Calculated properties

| Formula | Case | Method | Remark | Result |
|---|---|---|---|---|
| Ga on Hf's site near the interface of amorphous HfO2 on amorphous InGa3Zn2O8 | 5.8 Å into the amorphous HfO2 from interface 2, at a site bonded to 7 O | HSE | one site in one model; a metastable level; the glass itself may hold the carrier; includes a wider rearrangement of the stack; this method missed its lab check | defect level (0/-1) above E_V of a-InGa3Zn2O8 0.36 eV; trap level (0/-1) below E_C of a-InGa3Zn2O8 2.50 eV; defect level (0/-1) above E_V of a-HfO2 0.25 eV; trap level (0/-1) below E_C of a-HfO2 5.30 eV |
| O vacancy with added N near the amorphous Al2O3/amorphous InGa3Zn2O8 interface | 4.9 Å into the amorphous InGa3Zn2O8 from interface 1 | HSE | one site in one model; the defect moves or rebonds away from this site; a nearby site is lower; a lower state of another sort isn't counted; includes a wider rearrangement of the stack; its depth differs with its charge; this method missed its lab check | defect level (+5/+3) above E_V of a-InGa3Zn2O8 1.09 eV |